DFT results

When BiCuTeSe in R3m (temperature: 300, bands: hse06, doping: 20) is calculated with Boltzmann transport with scattering in proportion to the density of states (r2SCAN's bands fitted to HSE06's, with spin-orbit coupling), the thermoelectric power for 10²⁰ electrons/cm³ at room temperature assuming a relaxation time inversely proportional to the density of states is 12 uV/K and the S (p = 10²⁰ cm⁻³, T = 300 K, τ⁻¹ ∝ DOS) is 21 uV/K.